Computed values

GGA-PBEsol predicts that tetragonal AlErO₈P₂ in I4̄m2 (remark: doubtful: the run may have ended in a false, metastable or unconverged electronic or spin state) has a formation energy from the elements of -2.66 eV atom⁻¹.
HSE06+D3 predicts that TlGaSSe in P6$_3$mc (uniaxially strained by +3.6% along [11-20]) has a theoretical energy band gap of 0.76 eV.